Simulation summary

Within DFT (PBEsol), Cs2H4AsPO8 [C2, monoclinic] is found to have an excess enthalpy over a mechanical mixture of Fdd2 CsH2PO4 and Fdd2 CsH2AsO4 of 0.833 meV per atom.